Calculated properties

r²SCAN run on Li3LuO3 (space group P21/m) finished: crystallographic density Dx = 5.74 g cm⁻³, ΔE vs. competing phases = 38 meV per atom, cohesive energy per atom = 5.12 eV per atom